According to r2SCAN, Sm3AgSiS7 (space group P6_3, hexagonal) has an electron density of states mass of 1.6 m_e, an effective density of conduction states at 300 K of 4.9e+19 per cm³, a distance to the next conduction band of 0.53 eV, a hole mass of 1.3 m_e, a hole density of states mass of 2.1 m_e and an effective density of valence states at 300 K of 7.7e+19 per cm³.